First-principles data

intermetallic Ni3Al4 [C2/m] by DFT-PBEsol → shortest distance from Al to its first shell of neighbours 2.375 Å, longest distance from Al to its first shell of neighbours 2.487 Å
GaAlAs2 [Cm] by DFT-PBEsol → shortest distance from Al to its first shell of neighbours 2.456 Å, longest distance from Al to its first shell of neighbours 2.469 Å
AlB2N3 [Cm] by rev-vdW-DF2 → shortest distance from Al to its first shell of neighbours 1.837 Å, longest distance from Al to its first shell of neighbours 1.971 Å
YSc2AlN4 (yttrium scandium aluminum nitride) [Cm] by DFT (r2SCAN) → shortest distance from Al to its first shell of neighbours 2.023 Å, longest distance from Al to its first shell of neighbours 2.166 Å
AlTaO4 (aluminum tantalum oxide) [C2/m] by DFT-PBE → shortest distance from Al to its first shell of neighbours 1.834 Å, longest distance from Al to its first shell of neighbours 2.000 Å
In2GaAlO6 (indium gallium aluminum oxide) [Cm] by DFT (r2SCAN) → shortest distance from Al to its first shell of neighbours 1.770 Å, longest distance from Al to its first shell of neighbours 1.831 Å
Li2NiAlO4 (lithium nickel aluminum oxide) [C2/m] by DFT-PBEsol → shortest distance from Al to its first shell of neighbours 1.885 Å, longest distance from Al to its first shell of neighbours 1.925 Å
Ga3AlP2As2 [Cm] by DFT-PBE → shortest distance from Al to its first shell of neighbours 2.388 Å, longest distance from Al to its first shell of neighbours 2.480 Å
ScAlO3 (scandium aluminum oxide) [Cm] by DFT-PBEsol → shortest distance from Al to its first shell of neighbours 1.807 Å, longest distance from Al to its first shell of neighbours 2.132 Å
intermetallic GaAl3 [C2/m] by DFT-PBE → shortest distance from Al to its first shell of neighbours 2.849 Å, longest distance from Al to its first shell of neighbours 2.936 Å
Al3B5N4P4 [Cm] by PBE+D3(BJ) → shortest distance from Al to its first shell of neighbours 1.888 Å, longest distance from Al to its first shell of neighbours 2.391 Å
Ga4Al2P5As [Cm] by DFT-PBEsol → shortest distance from Al to its first shell of neighbours 2.353 Å, longest distance from Al to its first shell of neighbours 2.426 Å